| Crystal | Symmetry | System | Method | Remark | Result |
|---|---|---|---|---|---|
| MgGa2PbAs4 | No. 121 | - | r2SCAN+rVV10 | - | mean atomic volume 25 Å^3/atom |
| Fe3Ni (30-31) | No. 194 | - | r²SCAN | perhaps lowered by a distortion | surface energy 2.3 J/m2 |
| YMg2Cr3S8 | R-3m | - | Boltzmann equation in r2SCAN | without scattering by spins | max/min LTC anisotropy at room temperature (DFT-r2SCAN + BTE) 1.09; 300 K lattice thermal conductivity (LTC) in the lowest-κ direction from r2SCAN Boltzmann transport calculations 11.24 W/m-K; avg. lattice thermal conductivity (LTC) at room temperature with the r2SCAN meta-GGA 11.59 W/m-K |
| SrTi(PO4)2 | C2/c | temperature: 300, grain: 20, mass of: Sr, mass: 24.3 | Boltzmann equation in r2SCAN, with Sr's mass set to 24.3 | - | average lattice thermal conductivity at room temperature (BTE, r2SCAN) with the atomic mass of one element changed 3.53 W/m-K; r2SCAN Boltzmann-transport lattice thermal conductivity κl along the best-conducting direction at room temperature after mass substitution on one element 5.00 W/m-K; lowest directional κL at room temperature (r2SCAN, phonon BTE, mass of one element altered) 2.19 W/m-K; lattice thermal conductivity anisotropy κ_max/κ_min at room temperature with one element's mass changed (BTE, r2SCAN) 2.28; isotopically pure average lattice thermal conductivity at room temperature (r2SCAN, BTE, one element's mass changed) 3.53 W/m-K; average frequency-normalised phonon broadening at room temperature from Boltzmann transport in r2SCAN with a modified mass for one element 2.42 % |
| Pb3(BO3)2 | C2/m | - | r²SCAN | - | mean atomic volume 15 Å^3/atom |
| BaAu2P4 | Fddd | - | Boltzmann equation in r2SCAN | - | wave-like tunneling fraction of the lattice thermal conductivity at room temperature from the Boltzmann transport equation with r2SCAN 8.43 %; max/min LTC anisotropy at room temperature (DFT-r2SCAN + BTE) 6.23; 300 K lattice thermal conductivity (LTC) in the lowest-κ direction from r2SCAN Boltzmann transport calculations 0.70 W/m-K; mean ratio of phonon line width to phonon frequency at room temperature (DFT-BTE, r2SCAN) 1.18 %; Tr(κL)/3 at room temperature from DFT (r2SCAN) and the Boltzmann transport equation 3.08 W/m-K |
| ScGaO3 | C2/m | - | HSEsol | - | enthalpy of formation -2.9 eV/atom |
| AlSe | No. 194 | temperature: 600, carriers: electrons, doping: 19 | AMSET, without screening, in r2SCAN with spin-orbit coupling | - | electron mobility at 600 K (AMSET) 40 cm²/(V s); Seebeck coefficient calculated with AMSET at 600 K and an electron concentration of 10¹⁹ cm⁻³ -418 μV/K; maximum n-type power factor at 600 K (AMSET) 21.9 μW/(cm K²) |
| Fe2Al4O9 | No. 165 | - | r²SCAN | - | mean atomic volume 9 Å^3/atom |
| Ba2Cu6P3 | No. 189 | - | r2SCAN+rVV10 | - | enthalpy of formation -0.5 eV/atom |
| Th2Pt3Al5 | No. 36 | - | r²SCAN | - | B0 128 GPa |
| Ag2HgSiSe3S | No. 8 | bands: hse06, direction: fastest, kelvin: 300, field: 100, length: 50, deformation: 0.6 | ensemble Monte Carlo (on r2SCAN's valleys corrected by HSE06, with an input set by hand) | with an input chosen by hand, with imaginary phonons left out | electron peak velocity v_peak 1.352 10⁷ cm/s; electric field to reach 90% of the maximum electron drift velocity 24 kV/cm; electron velocity roll-off from the peak field Ep to 2E_p 19 %; v_drift (electrons, F = 100 kV/cm) 0.92 10⁷ cm/s; average electron energy at 100 kV/cm 0.709 eV; transient electron drift velocity averaged over the initial 50 nm at 100 kV/cm 2.82 10⁷ cm/s |
| DyCd2 (0001) | No. 191 | - | r²SCAN | - | surface energy 1.1 J/m2 |
| Ti2Si3 | No. 69 | - | r²SCAN | - | mean imaginary relative permittivity ε″ due to interband transitions in the 800–2500 nm range 39.4; spectrally averaged (700–1350 nm) volume-normalised absorption of a small nanosphere in water 4.7 μm² per μm³; spectrally averaged (400–700 nm) volume-normalised absorption of a small nanosphere in water 11.8 μm² per μm³ |
| Nd3N2 | P-3m1 | - | r²SCAN | 4f moments left out | total magnetic moment per atom 0.1 μ_B/atom |
| SnGe3O8 | No. 154 | - | r²SCAN | - | mean atomic volume 14 Å^3/atom |
| RhPd2Be3 | P4/mmm | - | r²SCAN | - | mean atomic volume 11 Å^3/atom |
| Ca5Ga6O14 | No. 36 | - | PBE0 | - | computed energy gap 5.6 eV |
| pyrite-type MgSe2 | - | - | HSE | - | computed energy gap 2.6 eV |
| RbSr(CO3)F | No. 187 | - | HSE | - | computed Eg^dir 6.00 eV |
| Nb5Mo | No. 123 | - | r2SCAN+rVV10, for the best-conducting or the mean polarisation | above a zero of ε1 at 3.58 eV that is too damped to count | lowest plasmon energy for the electric field along the most conductive direction or averaged over directions 10.88 eV |
| orthorhombic LiGaS2 | - | - | DD-RSH-CAM with spin-orbit coupling | - | computed DD-RSH-CAM Eg(min. direct) − Eg(fundamental) 0.00 eV |
| CsSbS2 | No. 14 | - | r²SCAN | - | computed Kane energy at the minimum direct band gap 0.28 eV |
| ZrGeO4 | I41/a | - | r2SCAN, without spin-orbit coupling, over all directions | - | me* 1.22 m_0 |